{"compound": "cubic aluminum monophosphide", "space_group": "No. 216", "system": "interstitial hydrogen at an intrinsic stacking fault on the (111) plane, charge state +1", "method": "HSE06 on r²SCAN geometries", "remark": "not checked against measurements; the reference site may not be converged", "minimum segregation energy over sites in the planar fault, for the side of the polar fault on which the defect has the lower energy, negative if bound to the fault [eV]": -0.073, "minimum segregation energy over sites near the planar fault, for the side of the polar fault on which the defect has the lower energy, negative if bound to the fault [eV]": -0.088}
{"compound": "single H substituting for one O in amorphous In–Ga oxide of composition In:Ga = 1:1", "system": "site mean, EF set to the CBM, μ values = ½E(O2) and ½E(H2)", "method": "r²SCAN", "remark": "a learned potential made the glass; not checked against measurements", "formation energy in charge state +1 [eV]": 3.22}
{"compound": "amorphous InGaZnO4 (cooled at 270 K/ps)", "system": "O atom (bonded to 2 In and 2 Ga; to 1 In and 2 Ga without the defect; 2.90 Å from the defect) at interstitial H (charge -1; as H on metal; nearest metals Ga at 1.6 Å, Zn at 2.3 Å, Zn at 2.5 Å, In at 3.1 Å and Ga at 3.1 Å)", "method": "LAK on r²SCAN geometries", "remark": "such values missed their lab check; a learned potential made the glass; usually not the lowest form at this charge", "¹⁷O QCC (C_Q) [MHz]": 3.66}
{"compound": "adsorbate-free Co (0001) facet", "system": "P atom (in PH2; bonded to 2 H, and to 3 Co of the surface) of reacted PH3 (split into PH2 (on Co) and H (on Co)), at a coverage of 1.19/nm²", "method": "r²SCAN ΔSCF on r²SCAN+rVV10 geometries", "remark": "its lab check passed, but had no case like this; other products may be lower", "phosphorus 2p3/2 electron binding energy below the Fermi level after calibration against a single experimental peak [eV]": 129.43}